Simulation summary

Ge(100)-(2×1) with Cl-saturated dimers (1 Cl on each dimer Ge), recoil ejection of Ge from the surface, kick along the outward normal to the Ge atom, which has 4 Ge-Ge bonds to the surface and lies 3.28 Å below the highest atom, 1.28 nm² cell at 0 K, one trajectory after a recoil of 10.42 eV | r2SCAN molecular dynamics | sphere-integrated magnetic moment on the Ge after 9.99 fs 0.00 μ_B | sphere-integrated magnetic moment on the Ge after 21.59 fs 0.00 μ_B | sphere-integrated magnetic moment on the Ge after 34.85 fs 0.00 μ_B | sphere-integrated magnetic moment on the Ge after 49.47 fs 0.00 μ_B | sphere-integrated magnetic moment on the Ge after 65.48 fs 0.00 μ_B | sphere-integrated magnetic moment on the Ge after 82.36 fs 0.00 μ_B